Simulation summary

Ti₂WO₆ (P3̄1m) | r2SCAN+U | formation energy: -2.81 eV per atom
Al₂TeO₆ (Pbcn) | DD-r2SCANH with spin-orbit coupling | excess of the least direct gap over the band gap by DD-r2SCANH: 0.00 eV
Ac₂FeGaO₆ (C2/m) | HSE | computed band gap: 3.32 eV
Mg₂In₁₂Sn₁₀PTe₂₃ (010) surface (Imm2) | r²SCAN | surface energy: 0.23 J/m²
Pb15NiS32 (C2) | HSE | formation energy: -0.31 eV per atom
Sc3B5Sb (P-3m1) | r²SCAN | magnetic moment: 0.00 μB per atom
LuTi₂Ni₄Pd₅ (P4/mmm) | r²SCAN | bulk modulus: 179 GPa
CdSc₄Hf(AsO₄)₆ (Imm2) | r²SCAN | computed band gap: 3.87 eV
cubic BaSnO₃ | r²SCAN | binding energy of a hydrogen-like donor: 9.6 meV | orbital radius of a hydrogen-like donor: 41.0 Å | static permittivity that screens a point charge: 18.3
orthorhombic NdBO₃ | HSE (remark: 4f levels left out) | computed band gap: 6.39 eV
Ta₂NbRu (Fm3̄m) | r²SCAN | formation energy: -0.29 eV per atom
Na₈SiO₆ (P6₃cm) | r²SCAN | computed band gap: 2.50 eV
Sr₃Fe₂TiO₉ (P4/mmm) | r2SCAN+U | magnetic moment: 0.53 μB per atom
Lu₃CuSiS₇ (101̄0) surface (P6₃) | r²SCAN | ionization energy: 5.88 eV
Rh₁₅Pt₉Sn₄ (C2/m) | r²SCAN | magnetic moment: 0.00 μB per atom
B₂AsP (I4̄2d) | r²SCAN | electronic permittivity by r2SCAN: 9.13